- clean Co(0001) surface, surface Co atom (bonded to H and 9 Co; level with the adsorbate-free surface's top heavy atom; one of 3 alike) beside reacted HI (split into I (on Co) and H (on Co)), coverage = 1.19/nm2: PBEsol ΔSCF on r2SCAN+rVV10 geometries (remark: its lab check passed, but had no case like this; its calibration, in a metal, may not carry over; other products may be lower; about the mean of a spin-split line) Co 2p3/2 BE (vs. EF, one-point calibration to experiment) 778.19 eV